DFT results

Crystal  Symmetry  Functional  Result
Ba3Ag3Ga8  Immm  r²SCAN  interband ε2 at 0.5 eV 40; interband ε2 at 0.75 eV 35; interband ε2 at 1 eV 27; interband ε2 at 1.25 eV 29; interband ε2 at 1.5 eV 29; interband ε2 at 2 eV 24
Ag6ZnSb  P4/mmm  r²SCAN  interband ε2 at 3 eV 8.2; interband ε2 at 5 eV 4.4
ScPdCu  Cmcm  r²SCAN  interband ε2 at 3 eV 13; interband ε2 at 5 eV 7.8
Sc2Pd9Pt  P4/mmm  r²SCAN  interband ε2 at 3 eV 19; interband ε2 at 5 eV 6.7
Ba2Zn3Ga4Ge  P-4m2  r²SCAN  interband ε2 at 0.5 eV 82; interband ε2 at 0.75 eV 48; interband ε2 at 1 eV 28; interband ε2 at 1.25 eV 20; interband ε2 at 1.5 eV 22; interband ε2 at 2 eV 21
CaAu2Ge  Cmcm  r²SCAN  interband ε2 at 3 eV 16; interband ε2 at 5 eV 5.5
NaTl2Rh3O8  R3m  r²SCAN  interband ε2 at 3 eV 5.9; interband ε2 at 5 eV 4.4
Sr2CuAu6Si  R-3m  r²SCAN  interband ε2 at 0.5 eV 46; interband ε2 at 0.75 eV 27; interband ε2 at 1 eV 23; interband ε2 at 1.25 eV 19; interband ε2 at 1.5 eV 19; interband ε2 at 2 eV 11
Y8AsP4S3  R-3m  r²SCAN  interband ε2 at 3 eV 7.1; interband ε2 at 5 eV 7.8
InAlO2  R-3m  r²SCAN  interband ε2 at 0.5 eV 10; interband ε2 at 0.75 eV 7.4; interband ε2 at 1 eV 6.2; interband ε2 at 1.25 eV 5.7; interband ε2 at 1.5 eV 5.7; interband ε2 at 2 eV 6.5
Nd3Ag4Sn4  Immm  r²SCAN  interband ε2 at 3 eV 19; interband ε2 at 5 eV 6.7
Ti4SnC2  R-3m  r²SCAN  interband ε2 at 3 eV 17; interband ε2 at 5 eV 8.8
Ni6CuZn  P-6m2  r²SCAN  interband ε2 at 3 eV 10; interband ε2 at 5 eV 8.3
Zr2Ti3Co2  C2/m  r²SCAN  interband ε2 at 3 eV 20; interband ε2 at 5 eV 8.6
Mg3Zn5  Cmmm  r²SCAN  interband ε2 at 0.5 eV 170; interband ε2 at 0.75 eV 101; interband ε2 at 1 eV 42; interband ε2 at 1.25 eV 28; interband ε2 at 1.5 eV 25; interband ε2 at 2 eV 18
Ba3SnN  Pm-3m  r2SCAN+rVV10  interband ε2 at 0.5 eV 9.2; interband ε2 at 0.75 eV 4.3; interband ε2 at 1 eV 1.7; interband ε2 at 1.25 eV 2.1; interband ε2 at 1.5 eV 3.6; interband ε2 at 2 eV 6.5